HSE06 predicts that a (001)-oriented surface of orthorhombic Nb2Pt3 [Immm] (film thickness 21.2 Å) has a work function of 5.33 eV.